Pd2Si (space group P31m), Pt substituting for Pd (4-fold site), 1 in 18 by hybrid DFT (HSE06) -> energy of substitution -0.14 eV
orthorhombic SnSi7 (space group Pmm2), As substituting for Si (site 4 of 7), site fraction 1/28 by PET-OMAD-S (machine-learned potential) -> energy of substitution 0.38 eV
ε-TiO, Ru substituting for Ti (6-fold site), site fraction 1/18 by hybrid DFT (HSE06) (remark: doubtful: the cell isn't fully relaxed) -> energy of substitution 5.04 eV
monoclinic Ag2Ga2SSe3 (space group C2), In substituting for Ga, site fraction 1/8 by DFT (r2SCAN) -> energy of substitution 0.13 eV
orthorhombic Bi2OS2 (space group Cmme), As substituting for S (4-fold site), site fraction 1/12 by PET-OMat-S (machine-learned potential) (remark: doubtful: it includes the strain energy of another functional's geometry) -> energy of substitution 1.36 eV
hexagonal NbIrZn (space group P-62m), Ga substituting for Zn, site fraction 1/9 by r2SCAN+SOC (remark: doubtful: it includes the strain energy of another functional's geometry) -> energy of substitution -0.69 eV
cubic Ti2CrCo (space group Fm-3m), Mn substituting for Ti, site fraction 1/16 by MACE-MPA-0 (machine-learned potential) -> energy of substitution 0.18 eV
monoclinic Zr5Ru6Al (space group C2/m), Ta substituting for Zr (site 3 of 3), site fraction 1/10 by vdW-DF3-opt2 (remark: doubtful: it includes the strain energy of another functional's geometry) -> energy of substitution 0.35 eV